Simulation summary

transition-state theory on rev-vdW-DF2//r²SCAN+rVV10 (no better than guessing on published processes) run on amorphous MoO3 slab model of molybdenum native oxide with 4.1 OH/nm² compared to an amorphous SiO2 slab with 4.1 OH/nm², initial uptake of MoCl5 after the inhibitor butanethiol (100 Pa; a layer with a one-molecule gap in each cell wherever it stays), precursor at 10 Pa (remark: this method missed its lab check on sticking probabilities; first steps on ideal surfaces, not a film's selectivity; one patch of a glass that a learned potential made; the slab has a lower form; this approach missed its lab check on selectivity; uptake on SiO2 may be too low; uptake on oxidised Mo is rough) finished: log10(rate on oxidised Mo / rate on SiO2) at 400 °C = 0.3